Computed values

We ran LDA on r2SCAN+rVV10 geometries on a T-phase (P42/nmc) ZrO2 (001) film with 6 layers of metal ions and vacuum on both sides (indexed on a 3.6 × 3.6 × 5.2 Å cell, with 1 × (O replaced by 2 F) on each face per 26 Å² cell) (remark: not checked against measurements; the film left that phase as it relaxed, and what it became depends on the search) and found that its area-normalized excess energy ΔE/2A (average of both faces, relative to the crystal and free HF and H2O at 0 K) is -0.047 J m-2, its total energy referenced to the monoclinic (P21/c) bulk crystal and isolated HF and H2O at T = 0 K is 42.0 meV per cation, its ΔE per O → 2 F exchange vs. the bare slab (HF in, H2O out, negative if favorable) is -2.760 eV and its abs(E_vac(top face) − E_vac(bottom face)) is 0.00 eV.
We ran PBEsol on r2SCAN+rVV10 geometries on a free-standing (111) slab of polar orthorhombic (Pca21) HfO2 with 5 cation layers (polar axis c, with 2 × (F⁻ added on the positive face and O replaced by F on the negative face) per 45 Å² cell) (remark: not checked against measurements; includes the effect of the field from its faces' net charge) and found that its area-normalized excess energy ΔE/2A (average of both faces, relative to the crystal and free HF and H2O at 0 K) is 0.444 J m-2, its total energy referenced to the monoclinic (P21/c) bulk crystal and isolated HF and H2O at T = 0 K is 184.5 meV per cation and its surface charge-pair formation energy E_f with respect to the clean film (per pair, HF in, H2O out, favorable if negative) is -2.741 eV.